{"compound": "niobium trialuminide (NbAl₃)", "space_group": "I4/mmm, no. 139", "system": "Os_Al, lowest of the nonequivalent sites, elemental-reference or zero-vacancy-energy bounds for the rich limits, equilibrium with other compounds disregarded", "method": "PBEsol on r2SCAN geometries", "remark": "not checked against measurements", "dissolution energy of Os from bulk Os (Nb-rich) [eV]": 1.05, "dissolution energy of Os from bulk Os (Al-rich) [eV]": 1.62}
{"compound": "amorphous Y₂O₃ with one added Zn atom", "system": "defect charge 0, energetically preferred site of each cell, arithmetic mean over cells", "method": "DD-PBE0 on r2SCAN geometries", "remark": "not checked against measurements; a learned potential made the glass; the glass settled further in some cells", "solution energy relative to an isolated Zn atom [eV]": -0.54}
{"compound": "hafnium (Hf)", "space_group": "P6₃/mmc, no. 194", "system": "Siᵢ", "method": "r²SCAN", "remark": "not checked against measurements", "dissolution energy of Si, referenced to bulk Si [eV]": 0.79}
{"compound": "ZrSi2", "space_group": "Cmcm", "system": "Sb on Zr's site", "method": "r²SCAN", "remark": "not checked against measurements", "defect formation energy of dissolved Sb, chemical potentials fixed by bulk Sb and bulk Zr [eV]": 5.37}